DFT results

At the DFT-LDA level, W3Ti (Pm-3n) shows a volume of 15.4 Å³ per atom.

At the GGA-PBEsol level, AlInHfY (P4mm, #99) shows a calculated band gap of 0.00 eV.

According to DFT-LDA, TaMoSe3Te (P3m1) has a density of states within about 0.2 eV of the Fermi level of 0.487 states/eV per atom.

According to HSE06 hybrid DFT, MgTl2SiS4 (I-42m, #121) has a density of 4.994 g/cm³, a mean distance to the nearest neighbour of 2.439 Å, a lattice constant a of 7.880 Å, a lattice constant c of 6.312 Å and a mean distance from the Tl site to its 14 nearest neighbours of 3.516 Å.